Calculated properties

Task: estimate the r²SCAN result for a neutral vacancy on the magnesium sublattice (V_{Mg}) in HgMg2Te3 (Cmc21, No. 36) (Mg-rich).
Answer: formation energy 3.82 eV

Task: estimate the B3LYP result for C12Cd11InN24 (C2/m, No. 12).
Answer: formation energy 0.11 eV/atom